Computed values

ordered AgGaSe0.5S1.5 [P1, no. 1] (P1 ordering, 58% unlike pairs) was studied in MACE-MPA-0 (machine-learned potential), where its E_f equals -0.44 eV atom⁻¹.
Al2B3Sb5 [R3m, no. 160] was studied in LAK (remark: doubtful: it includes the strain energy of another functional's geometry), where its E_f equals 0.29 eV atom⁻¹.
Br2P5 [R-3m, no. 166] was studied in SCAN (remark: doubtful: it includes the strain energy of another functional's geometry), where its E_f equals 0.23 eV atom⁻¹.
Within MACE-MPA-0 (machine-learned potential), CaSnTi2O6 [Amm2] is found to have an E_f of -2.90 eV atom⁻¹.
PdSnTh [F-43m, no. 216] was studied in GGA-PBEsol, where its E_f equals -0.89 eV atom⁻¹.
Cu2Zn [I4/mmm, no. 139] was studied in PET-OMAD-S (machine-learned potential), where its E_f equals -0.07 eV atom⁻¹.
Within PBEsol+D3(BJ), AuCu7O4 [P2/m, no. 10] (remark: doubtful: it includes the strain energy of another functional's geometry) is found to have an E_f of -0.19 eV atom⁻¹.
delafossite CoO2Pd [R-3m, no. 166] was studied in SCAN (remark: doubtful: it includes the strain energy of another functional's geometry), where its E_f equals -1.23 eV atom⁻¹.
Within PET-OMat-S (machine-learned potential), a 2D form of ordered Mg0.5Zn0.5Cl2 is found to have an E_f of -1.66 eV atom⁻¹.
TaOBr3 [C2/m] was studied in r²SCAN+D3(BJ), where its E_f equals -1.81 eV atom⁻¹.
GaInO5Zn2 [P63/mmc, no. 194] was studied in LDA (remark: doubtful: it includes the strain energy of another functional's geometry), where its E_f equals -1.81 eV atom⁻¹.
Within r²SCAN, MnCoNi [P3m1] (remark: doubtful: it includes the strain energy of another functional's geometry) is found to have an E_f of 0.35 eV atom⁻¹.